Simulation summary

Compound & Space group & System & Method & Remark & Result \\
\hline
TaTiSb & P4/nmm & with the lattice vectors of HfTiSb & DFT-LDA & - & average DOS within approximately ±0.2 eV of the Fermi level 0.737 states/eV per atom \\
AuCu5Sn2 & Amm2 & - & r2SCAN meta-GGA & doubtful & average DOS within approximately ±0.2 eV of the Fermi level 0.265 states/eV per atom \\
BaPdRhGe2 & I-4m2 & - & r2SCAN meta-GGA & - & average DOS within approximately ±0.2 eV of the Fermi level 0.605 states/eV per atom; unscreened plasma energy averaged over polarisation directions 3.525 eV; unscreened plasma energy in the basal plane 3.934 eV; c-axis unscreened plasma energy 2.513 eV; direction-averaged ρλ 17.03 10⁻¹⁶ Ω m²; in-plane ρλ product 13.79 10⁻¹⁶ Ω m² \\
δ-NbNi3 & - & - & DFT (PBEsol) & - & average DOS within approximately ±0.2 eV of the Fermi level 0.654 states/eV per atom \\